Calculated properties

compound & symmetry & system & method & remark & zirconium-91 principal hyperfine coupling (smallest in magnitude) [MHz] & A(⁹¹Zr) principal value (middle in magnitude) [MHz] & largest-magnitude principal value of the ⁹¹Zr hyperfine tensor [MHz] \\
\hline
ordered Hf0.5Zr0.5O2 & #7 & defect pair of H at an interstitial site and Y on the Zr site, polar orthorhombic phase, Hf and Zr in alternate (001) planes, charge -1, spin 1/2, about C1 symmetry, nucleus: Zr with 7 O at 2.11 to 2.28 Å and 1 H at 2.50 Å, with the most spin & HSE & hardly checked against measurements for such a metal; this charge is never the stable one; much of the isotropic part may be the PAW potential's error; the isotropic part is numerically unsure by about 3 MHz; the orbital term is left out, and may be large; the isotropic part lacks core polarization & 6.21 & 60.0 & 63.2 \\
monoclinic ZrO2 & - & Ru on the Zr site, charge -3, spin 1/2, about C1 symmetry, nucleus: Zr with 7 O at 2.12 to 2.30 Å and 1 Ru at 2.68 Å, 2.68 Å from the atom with the most spin & HSE & hardly checked against measurements for such a metal; this charge is never the stable one; the isotropic part is numerically unsure by about 3 MHz; the isotropic part lacks core polarization & -0.09 & -0.71 & 3.21 \\